Calculated properties

lead(II) formate (P212121) | r2SCAN shifted to the HSE06 gap with spin–orbit coupling | refractive index at long wavelengths 1.85 | electronic permittivity 3.42 | refractive index at 589 nm 1.89 | birefringence at long wavelengths 0.046 | birefringence at 589 nm 0.052 | Abbe number 30
Ga2AsSe4 (P4/nnc) | r2SCAN+rVV10 shifted to the HSE06 gap | refractive index at long wavelengths 3.04 | electronic permittivity 9.25 | refractive index at 589 nm 3.54 | birefringence at long wavelengths 0.336 | birefringence at 589 nm 0.652 | onset of direct absorption at 1 per μm 2.33 eV
lithium silver mercury bromide LiAgHg2Br6 (R-3) | r2SCAN+rVV10 shifted to the HSE06 gap | refractive index at long wavelengths 2.11 | electronic permittivity 4.44 | refractive index at 589 nm 2.22 | birefringence at long wavelengths 0.306 | birefringence at 589 nm 0.385 | onset of direct absorption at 1 per μm 2.83 eV
Mg2GeSe4 (Pnma) | r2SCAN shifted to the HSE06 gap | refractive index at long wavelengths 2.45 | electronic permittivity 6.01 | refractive index at 589 nm 2.62 | birefringence at long wavelengths 0.152 | birefringence at 589 nm 0.186 | onset of direct absorption at 1 per μm 2.84 eV
zinc uranate (Cmmm) | r2SCAN shifted to the HSE06 gap with spin–orbit coupling | refractive index at long wavelengths 2.17 | electronic permittivity 4.69 | refractive index at 589 nm 2.24 | birefringence at long wavelengths 0.233 | birefringence at 589 nm 0.264 | Abbe number 21
vanadium ruthenium arsenide VRuAs (F-43m) | r2SCAN shifted to the HSE06 gap | refractive index at long wavelengths 4.63 | electronic permittivity 21.4 | refractive index at 589 nm 6.15 | onset of direct absorption at 1 per μm 1.93 eV | theoretical onset above band gap 0.77 eV | onset of direct absorption at 10 per μm 1.94 eV
Ba5Bi2O10 (Cc) | r2SCAN shifted to the HSE06 gap | refractive index at long wavelengths 2.00 | electronic permittivity 4.01 | refractive index at 589 nm 2.08 | birefringence at long wavelengths 0.054 | birefringence at 589 nm 0.069 | Abbe number 15
zinc cobalt bromide Zn2CoBr6 (Ibam) | r2SCAN+U+rVV10 shifted to the HSE06 gap | refractive index at long wavelengths 1.84 | electronic permittivity 3.38 | refractive index at 589 nm 1.88 | birefringence at long wavelengths 0.035 | birefringence at 589 nm 0.036 | Abbe number 28